HF/4H-SiC(11-20) at 14.9 HF nm⁻², from the clean surface, removal of one surface atom as SiF4(g), cell area 1.07 nm² by RPBE//r²SCAN+rVV10 (remark: not checked against measurements; a rebuilt layer, which a real surface needn't reach; an upper bound) => removal energy (at the easiest site found, with any ligands taken from the surface) 2.52 eV
clean Ge(100)-p(2×2) surface with asymmetric dimers, N atom (in C2H6N; bonded to 2 C, and to Ge of the surface) of reacted Ta(NMe2)5 (split into C8H24N4Ta (on Ge) and C2H6N (on Ge)), at a coverage of 0.78/nm² by HSE06 ΔSCF on r²SCAN+rVV10 geometries (remark: its lab check passed, but had no case like this; other products may be lower) => core-level N 1s binding energy (from the vacuum level of the adsorbate-free surface, calibrated to one measured line) 402.48 eV
(111) face of bare nickel, ordered monolayer of the thiol C6HF5S (R-SH → RS* + ½ H2, R = pentafluorophenyl), Γ = 3.85 molecules nm⁻², 2/cell by r²SCAN+rVV10 on rev-vdW-DF2 geometries (remark: this kind of calculation missed its lab check; such changes were mostly too negative) => change in work function on coating 0.03 eV
clean a-Al2O3 surface, etch step CHF3(g) → CF2 (near the surface, with no covalent bond to it) + F (on 1 Al) + H (on 1 O) (CHF3 breaking its C-F bond), in-plane cell area of 1.11 nm² by transition-state theory on RPBE//r²SCAN+rVV10 (remark: not checked against measurements; one patch of a glass that a learned potential made; other bonds change too) => log10 of the rate of crossing the barrier in s⁻¹ (from the gas at 1 Torr, per free site, 25 °C) -2.8, log10 of the rate of crossing the barrier in s⁻¹ (from the gas at 1 Torr, per free site, 250 °C) -0.8, log10 of the rate of crossing the barrier in s⁻¹ (from the gas at 1 Torr, per free site, 600 °C) 0.5, log10 of the rate constant of crossing the barrier in s⁻¹ (from the adsorbed state, 25 °C) 7.4
SiO2(101) (α-cristobalite, 4.9 single silanols/nm²), band of the O-H stretch of weakly hydrogen-bonded OH bonded to Si (the higher in wavenumber of 2 such; one mode per cell) at the reacting site before the step O-Hf(C5H5)2Cl* + H2O → O-Hf(C5H5)2(OH)* + HCl (earlier: HfCp2Cl2 binds at O-H and loses Cl as HCl), simulation cell of 1.6 nm² by r²SCAN+rVV10 => mean length of the stretching bonds 0.966 Å, Cartesian force constant between the bond's two atoms (along the bond) 48.1 eV/Å², hydrogen-bond length from H to O 2.38 Å
single Co adatom on 1 ML pseudomorphic Rh/Cu(111) by RPBE (remark: the same calculation in r2SCAN+rVV10 missed its lab check on metal adatoms; the added element's arrangement is assumed) => adsorption energy from the free atom (negative if bound) -3.133 eV
hydroxylated monoclinic HfO2 (-111) facet with 2.3 terminal OH and 2.3 μ-OH groups per nm², Sn atom (bonded to 4 N, and to O of the surface) of intact adsorbed Sn(NMe2)4, at a coverage of 0.76/nm² by PBEsol ΔSCF on r²SCAN+rVV10 geometries (remark: its lab check passed, but had no case like this; its calibration, in a metal, may not carry over; at best metastable, as a reacted form is lower) => core-level Sn 3d5/2 binding energy (from the vacuum level of the adsorbate-free surface, calibrated to one measured line) 491.00 eV
wurtzite AlN, Si on the Al site adjacent to Y on the Al site (Si_Al–Y_Al), charge 0, spin 1/2, about C1 symmetry, nucleus: Al with 4 N at 1.88 to 1.90 Å, 5.28 Å from the atom with the most spin by HSE06 => quadrupole coupling eQVzz/h of ²⁷Al 2.15 MHz, field-gradient asymmetry η 0.40, net spin on the atom (in its Voronoi cell) 0.007 electrons, net s spin on the atom (in its PAW sphere) 0.003 electrons, net p spin on the atom (in its PAW sphere) 0.002 electrons
amorphous 1:4:1 indium-gallium-zinc oxide, O atom (bonded to 3 Ga; 3.00 Å from the defect) at an O vacancy (charge +2; the missing O was bonded to 2 In and 1 Ga; nearest metals In at 2.3 Å, Ga at 2.7 Å, In at 2.8 Å, Ga at 3.1 Å and Ga at 3.3 Å) by r2SCAN (remark: such values missed their lab check; a learned potential made the glass) => quadrupole coupling C_Q of ¹⁷O 6.15 MHz, field-gradient asymmetry η 0.37
amorphous 1:2:1 indium-gallium-zinc oxide, nearest metal to an H on metal at interstitial H (charge -1) by LAK ΔSCF on r²SCAN geometries (remark: not checked against measurements; a learned potential made the glass; without the cell's charged background, about 0.2 eV higher per unit of positive charge; most sites include a lasting rearrangement of the glass; most sites probably have a lower form) => core-level Zn 2p binding-energy shift (relative to its element's mean in the defect-free film, lowest of 12 sites where that is Zn) -0.47 eV, core-level Zn 2p binding-energy shift (relative to its element's mean in the defect-free film, highest of 12 sites where that is Zn) 0.48 eV, core-level Zn 2p binding-energy shift (relative to its element's mean in the defect-free film, mean over the 9 sites where it's bonded to 3 O and 1 H) -0.02 eV, core-level Zn 2p binding-energy shift (relative to its element's mean in the defect-free film, mean over the 3 sites where it's bonded to 4 O and 1 H) -0.09 eV
polar orthorhombic (Pca21) ZrO2 with Ge on 6.25% of the cation sites and Ti on 6.25% of the cation sites, stress-free, one quasi-random Zr28Ge2Ti2O64 cell, uniform polarization reversal with oxygen crossing the cation planes, through Pbcm by r²SCAN+rVV10 (remark: not checked against measurements; the polar phase is strongly distorted) => switching barrier 131.6 meV per formula unit, energy of the reversed state relative to the start, with the dopants left in place 0.5 meV per formula unit, spontaneous polarization (half the charge switched along c) 87.4 μC/cm²
atomic H adsorbed on Rh(211) precovered with 2.8 CH2CHCH2 per nm², 1.07 nm² cell by rev-vdW-DF2 => net Bader charge on the adsorbate -0.15 e, work function change on adsorption 0.00 eV, highest harmonic wavenumber of the adsorbate 1117 cm-1
amorphous indium gallium oxide with an atomic In:Ga ratio of 1:1, O atom (bonded to 4 In; 2.56 Å from the defect) at an O vacancy with one H 3.2 Å away (charge -1; as H on metal; the missing O was bonded to 1 In and 2 Ga; the metals nearest to the vacant site are In at 1.7 Å, Ga at 1.7 Å, Ga at 2.2 Å, Ga at 2.6 Å and Ga at 3.5 Å) by r2SCAN (remark: such values missed their lab check; a learned potential made the glass; metals trap two of the electrons, and in HSE06 such forms are almost never as stable as charge +1; includes a lasting rearrangement of the glass) => quadrupole coupling C_Q of ¹⁷O -1.93 MHz, field-gradient asymmetry η 0.56
the reaction HCOOH* → HCO* + OH* on Mo(321) precovered with 3.0 (CH3)3CN per nm², 1.67 nm² cell by r²SCAN+rVV10//rev-vdW-DF2 (remark: the same calculation in rev-vdW-DF2 missed its lab check on clean surfaces' barriers; the layer has a lower arrangement that the search missed; counts from the reactant's rearranged layer; the top may be too high, as its layer is in a higher form than the reactant's; the search may have missed a lower arrangement of the layer) => reverse activation barrier from the separately adsorbed products 2.40 eV
net deposition reaction ZrBr4 (g) + 4⁄3 Si3H8 (g) -> ZrSi2 (s) + 2 SiBr2 (g) + 16⁄3 H2 (g) by r²SCAN+rVV10//rev-vdW-DF2 (remark: this method missed its lab check, putting depositions too far uphill) => electronic reaction energy 3.36 eV, reaction free energy with each gas at 1 bar (200 °C) 0.46 eV, reaction free energy with each gas at 1 bar (300 °C) -0.08 eV, reaction free energy with each gas at 1 bar (400 °C) -0.63 eV
hexagonal La2O3, N on the O site adjacent to a vacancy on the La sublattice (N_O–V_La), charge -3, spin 1/2, on the O site with 6 La at a mean 2.73 Å, about C1 symmetry, nucleus: O with 3 La at 2.28 to 2.31 Å, 3.44 Å from the atom with the most spin, mean of 2 alike by DD-PBE0 on HSE06 geometries => isotropic ¹⁷O hyperfine coupling a -1.96 MHz, axial ¹⁷O hyperfine coupling b (A∥ = a + 2b) -1.51 MHz, net spin on the atom (in its Voronoi cell) 0.010 electrons